Simulation summary

Compound  Case  Method  Remark  Detachment energy of one atom to an isolated adatom [eV]
Mn_3/InP(110) (clean surface)  best structure from the search, no reaction with the substrate  rev-vdW-DF2  the same calculation in r2SCAN+rVV10 missed its lab check; an atom lies within the surface; includes a change of depth between the clusters; the intact adatom is only metastable; rests on an intact structure that is metastable against reacting with the surface; the flat form isn't level  0.99
In cluster of 4 atoms on β-Si₃N₄(101̄0) carrying 4.5 NH₂/nm² and 4.5 NH/nm²  best structure from the search, no reaction with the substrate  r²SCAN+rVV10  this method missed its lab check; may include a change of the surface itself  1.60
a 3-atom Ag cluster on Mo(110), with half a layer of O in threefold hollows (2×1)  lowest form found, unreacted with the surface  r²SCAN+rVV10  this method missed its lab check; rests on an intact structure that is metastable against reacting with the surface  0.31